According to GGA-PBEsol, the (11-20) surface of TiTaC2 (R-3m) (9.3 Å film) has a density of states N(E) averaged over approximately EF ± 0.2 eV of 0.376 states/eV per atom.

At the GGA-PBE level, a neutral indium monovacancy (site 3 of 3) in As5Ga3In3P (No. 156) (36-atom cell, from the pure elements) (remark: doubtful) shows a defect formation energy of 2.71 eV.

At the PBE+D3(BJ) level, the (010) surface of Cu2Al3 (C2/m) (4.4 Å film) (remark: doubtful: it includes the strain energy of another functional's geometry) shows a γ_surf of 1.71 J/m^2.

At the BLYP+D3(BJ) level, a thallium atom occupying a cadmium lattice site in a sheet of cadmium diiodide (1 in 12) (remark: doubtful: it includes the strain energy of another functional's geometry) shows an energy of substitution of 0.88 eV.

At the MACE-MPA-0 (machine-learned potential) level, Ag substituting for Sn in SnGeO4 (P-421m) (1 in 4) shows an energy of substitution of 6.25 eV.

According to GGA-PBE, CsKSe3 (No. 36) (remark: doubtful) has a relative permittivity εr (electronic contribution, averaged over directions) of 5.274 and a zero-frequency electronic refractive index (directional average) of 2.297.

At the RPBE level, a (111) film of Be2B (about 11 Å thick, with Mn for the outermost Be) shows a density of states N(E) averaged over approximately EF ± 0.2 eV of 0.514 states/eV per atom, a spin polarisation of the electronic states near the Fermi level of -52.67 % and a largest local magnetic moment (spin contribution) of 3.138 μB.

As measured, Al2O3 (phase not stated) has a mean surface energy of 0.905 J/m² (face). According to MACE-MPA-0 (machine-learned potential), the (11-20) surface of Al2O3 (R3m) (7.6 Å film) has a γ_surf of 1.42 J/m^2.

At the CHGNet 0.3.0 (machine-learned potential) level, a CrNaSSe(11-20) slab (No. 160) (5.5 Å film) shows a γ_surf of 0.38 J/m^2.

At the r2SCAN+D4 level, a neutral tellurium monovacancy (site 5 of 6) in BiSb5Se3Te6 (No. 8) (45-atom cell, from the pure elements) (remark: doubtful: it includes the strain energy of another functional's geometry) shows a defect formation energy of 1.64 eV.

According to PET-OMAD-S (machine-learned potential), a GaIn2N3(100) slab (No. 36) (5.2 Å film) has a γ_surf of 1.59 J/m^2.

At the GGA-PBEsol level, a Te4Zr5(110) slab (No. 87) (7.6 Å film) shows a workfunction of 3.69 eV.